Simulation summary

| compound | space group | theory | remark | result |
|---|---|---|---|---|
| tetragonal CrCo2Ni9 | #123 | GGA-PBEsol | without LO-TO splitting | highest-frequency Γ mode without LO–TO splitting 290 cm⁻¹ |
| monoclinic Cu2ZnSiSe2Te2 | #5 | DFT-LDA | - | mh* (harmonic average over directions) 0.193 mₑ |